DFT results

RbCuUS3 (Cmcm), (100) surface, ending in RbCuUS3 over RbCuUS3 | r²SCAN | γ$_{surf}$: 0.7 J m⁻²
BaTe$_{2}$F$_{10}$ (C2/c), (100) facet, F-terminated, with F and Te beneath | r2SCAN+rVV10 | γ$_{surf}$: 0.2 J m⁻²
SrSc$_{2}$O$_{4}$ (Cmcm), (130) facet, SrO-terminated, with 2 O beneath | r²SCAN | γ$_{surf}$: 0.9 J m⁻²
MnGaSn (I4/mmm), (101) facet, terminated by a half layer of Ga, with a half layer of Mn, a half layer of Ga and Sn beneath | r²SCAN | γ$_{surf}$: 1.1 J m⁻²